Computed values

r2SCAN ΔSCF on r2SCAN+rVV10 geometries gives a Ti atom (in C6H18N3Ti; bonded to 3 N, and to O of the surface) of reacted Ti(NMe2)4 (split into C6H18N3Ti (on O and Zn) and C2H6N (on Ga)) on clean amorphous InGaZnO4 surface (coverage 0.86 per nm²) (remark: not checked against measurements; one small patch, and a learned potential made the glass; other products may be lower; less sure, as electrons probably drifted into a level that the hole pulls down; less sure for a transition metal in a compound) a core-level Ti 2p3/2 binding-energy shift (relative to Ti bonded to 4 N in gaseous Ti(NMe2)4) of 2.06 eV and a final-state (screening) part of the Ti 2p3/2 shift (relative to Ti bonded to 4 N in gaseous Ti(NMe2)4) of -0.93 eV.